Calculated properties

compound; symmetry; system; functional; remark; result
a-InGaZnO4 (low density, 5.24 g/cc); -; "O atom (bonded to 2 Ga and 2 Zn; 2.25 Å from the defect) at interstitial H (charge -1; as a hydroxyl; nearest metals Ga at 2.6 Å, In at 2.7 Å, In at 2.7 Å, In at 2.9 Å and Zn at 3.0 Å)"; r²SCAN; "such values missed their lab check; a learned potential made the glass; metals trap two of the electrons, and in HSE06 such forms are almost never as stable as charge +1; includes a lasting rearrangement of the glass"; "¹⁷O NMR quadrupolar coupling parameter C_Q 3.11 MHz; quadrupole asymmetry parameter η 0.66"
4H-silicon carbide; -; Al-on-Si substitution (Al_{Si}), 4H phase, 1×10²⁰ cm⁻³ defects on Si h sites, charge state -1, without free-carrier scattering, orientationally averaged; r²SCAN + T-matrix and Boltzmann transport; "this method missed its lab check on dopants that give free carriers; the defect's scattering is probably a little low"; "LTC at 300 K with a 20 nm boundary MFP 30.6 W/(m·K); LTC at 300 K with a 100 nm boundary MFP 84.6 W/(m·K); LTC at 300 K with a 1000 nm boundary MFP 204 W/(m·K)"
gas-phase dissociative ionization e⁻ + Ru(allyl)Br(CO)3 → Ru(allyl)(CO)3 + Br⁺ + 2 e⁻; -; -; r²SCAN-D4//ωB97X-D3(BJ); not checked against measurements; reaction threshold energy from thermochemistry at 0 K 14.76 eV
a-Si3N4 with an areal density of 4.3 per nm² for NH2 and 4.3 per nm² for NH; -; "reaction N-H* + HfCp(NMe2)3 → N-Hf(C5H5)(NMe2)2* + HNMe2 (HfCp(NMe2)3 = (cyclopentadienyl)tris(dimethylamido)hafnium) at a full inhibitor layer of butylamine (bound by BuNH2 → C4H11N*; 1.7 per nm²), less one molecule per cell,, cell footprint 1.16 nm²"; HSE06-D3(BJ)//r²SCAN+rVV10; "not checked against measurements; its edge-sharing tetrahedra may be unusually reactive; one patch of a glass that a learned potential made; the slab has a lower form"; "apparent barrier (transition state vs. separated reactants) -0.26 eV; E_a from the adsorbed state 1.00 eV; transition-state energy difference between the inhibited and uninhibited surfaces (inhibited − uninhibited, each at its best site) 0.33 eV; ΔE, separated reactants → separated products -1.06 eV"
H adatom on Ni(111); -; -; r²SCAN+rVV10; this method missed its lab check on barriers; lowest hopping diffusion barrier 0.152 eV
pristine copper (111) substrate; -; "C atom (bonded to 2 H, C and Ga; one of 3 alike) of intact adsorbed GaEt3, surface concentration Γ = 1.14 nm⁻²"; r²SCAN+rVV10; -; "r(C-H) 1.10 Å; bond length d(C-C) 1.52 Å; r(C-Ga) 2.02 Å; height above the topmost non-hydrogen atom of the adsorbate-free surface 2.9 Å"
amorphous In-Ga-Zn-O (In:Ga:Zn = 1:4:1); -; Ga atom (bonded to 4 O at 1.84 to 1.90 Å), undefected host, quenched structure no. 1; r²SCAN with semicore states; "such values missed their lab check; a learned potential made the glass; the sign means little, as η is near 1"; ⁷¹Ga C_Q -16.8 MHz
4-layer WSe2 with AbA BcB AbA BaB stacking; -; stacking written from the bottom layer up, anion sites capitalized; optB86b-vdW; not checked against measurements; "V_2 − V_1 (mean electrostatic potential at each layer's atoms, layers numbered from the bottom) -39.2 mV; V_3 − V_2 (mean electrostatic potential at each layer's atoms, layers numbered from the bottom) 48.0 mV; V_4 − V_3 (mean electrostatic potential at each layer's atoms, layers numbered from the bottom) -8.2 mV"
Hf(NEt2)4 adsorbed on Mo(110), with half a layer of O in threefold hollows (2×1); -; adsorbed as the whole molecule, 0.55 per square nanometre; vdW-DF2; at best metastable, as a reacted form is lower in r2SCAN+rVV10; shortest bond from adsorbate Hf to surface O 2.41 Å
lone Sc atom on a substrate-free h-BN monolayer having a single vacancy at an N site; -; -; HSE06+rVV10 on r²SCAN+rVV10 geometries; the same calculation in r2SCAN+rVV10 missed its lab check; "ΔE_TS for atom permeation, referenced to the gas-phase atom 0.71 eV; ΔE_TS for passing through the sheet (ref. adatom on pristine sheet) 1.00 eV"
the gas-phase dissociation Ir(CO)(PMe3) → Ir(PMe3) + CO; -; -; B2GP-PLYP-D3(BJ)//ωB97X-D3(BJ); not checked against measurements; bond dissociation energy at 0 K 2.41 eV
amorphous Al2O3 surface with F at an areal density of 7.2 atoms/nm²; -; "surface Al atom (bonded to F and 4 O, and to N of the adsorbate; 1.7 Å below the adsorbate-free surface's top heavy atom) beside intact adsorbed HNMe2, surface concentration Γ = 0.90 nm⁻²"; PBEsol ΔSCF on r²SCAN+rVV10 geometries; "its lab check passed, but had no case like this; one small patch, and a learned potential made the glass; the surface is metastable, as it has a lower form; its calibration, in a metal, may not carry over"; Al 2p3/2 XPS peak position on a binding-energy scale zeroed at the adsorbate-free surface's vacuum level and calibrated with one measured line 81.27 eV
reaction TaH* → Ta* + H* on N-terminated ε-TaN(10-11); -; -; RPBE//rev-vdW-DF2; -; activation energy from the adsorbed reactant 0.69 eV
V3B4; Immm; -; r²SCAN + spin-orbit coupling; not checked against measurements; "S_F, summed over both spins 32.5 Å⁻²; Fermi velocity averaged over the Fermi surface 4.71 ×10⁵ m/s; N(E_F) 0.383 states/(eV atom)"
orthorhombic Hf0.5Zr0.5O2(100) film on an amorphous SiO2 substrate; -; "Hf atom (bonded to 1 H at 1.98 Å and 7 O at 2.06 to 2.26 Å; bonded to the added H; 4.0 Å into the orthorhombic Hf0.5Zr0.5O2 from the interface) at interstitial H (charge -1; 4.1 Å into the orthorhombic Hf0.5Zr0.5O2 from the interface) in a stack"; PBEsol ΔSCF on HSE06 geometries; "atoms' shifts narrowly missed their lab check; one small model of the interface; the alloy is an ordered stand-in; the frozen core made Hf's shifts 21% too large in test molecules"; "Hf 4f BE shift vs. the same atom without the defect -0.34 eV; Hf 4f core-level shift in the initial-state approximation, with respect to the same atom in the absence of the defect -0.23 eV; screening part of the defect-induced Hf 4f core-level shift (same atom, with vs. without the defect) -0.11 eV"
amorphous WO3 with an OH density of 4.1 nm⁻², as a model of native W oxide; -; "MoO2Cl2 adsorbed on a full inhibitor layer of bis(dimethylamino)dimethylsilane (bound by SiMe2(NMe2)2 + 2 H* → SiC4H13N* + C2H7N; 2.0 per nm²), less one molecule per cell,, cell footprint 1.46 nm²"; rev-vdW-DF2//r²SCAN+rVV10; "not checked against measurements; one patch of a glass that a learned potential made"; ΔE_ads for the molecularly adsorbed state (negative = stable) -1.14 eV